Simulation summary

| formula | symmetry | theory | result |
|---|---|---|---|
| Nb2VCAs | Cmcm, orthorhombic | r²SCAN | density 7.68 g/cm³; energy above competing phases 3 meV/atom; cohesive energy 6.28 eV/atom; states at Fermi level 0.53 per eV per atom |
| NaCl·H2O | Pmma | r2SCAN+rVV10 | formation energy -1.5 eV per atom |